First-principles data

## Sn4PbSe5(100) in I4/mmm, #139, slab thickness = 6.3 Å
HSE03 results
WF: 4.37 eV

## Ni2CoSi6(100) in I4/mmm, #139, slab thickness = 7.6 Å
DFT-PBE results
surface formation energy: 1.36 J/m2

## NbTaNa2O6 in P4/mmm, #123
DFT-PBEsol results
remark: doubtful
effective mass of electrons: 0.39 mₑ

## Al2InGaP3As in Cm
SevenNet-0 (machine-learned potential) results
highest Γ-point phonon frequency of the simulation cell: 402.9 cm^-1
enthalpy of mixing ΔH_mix from the Cm end members In3GaP3As and Al3GaP3As: 5.227 meV/atom

## PdPtSe4 in P21/c, #14
DFT-PBEsol results
cell length a: 7.809 Å
b lattice parameter: 5.730 Å
cell parameter along the c axis: 5.862 Å
theoretical density: 7.818 g/cm³
mean distance to the closest neighbouring atom: 2.421 Å
conventional unit cell angle β: 90.79 degrees

## TiBaO3 in Pm, #6, neutral Ba vacancy, cell size N_atoms = 30
DFT-PBE results
average outward movement of the atoms coordinating the defect site: 0.043 Å
maximum host-atom displacement: 0.111 Å

## Al2GaAs3(010) in Imm2, #44, slab thickness = 12.1 Å
DFT (r2SCAN) results
remark: doubtful: it includes the strain energy of another functional's geometry
surface formation energy: 0.88 J/m2

## Sn4SeS3 in Pm-3m, #221
DFT-PBEsol results
theoretical density: 5.554 g/cm³
mean distance to the closest neighbouring atom: 2.896 Å
cell length a: 5.792 Å
avg. distance from Se to its 6 NNs: 2.896 Å
avg. distance from S to its 6 NNs: 2.896 Å